{"formula": "RuAl2", "sg": "Fddd", "case": "+1.2% uniaxial strain along [010]", "xc": "HSE", "cell volume per atom [Å^3/atom]": 13.7}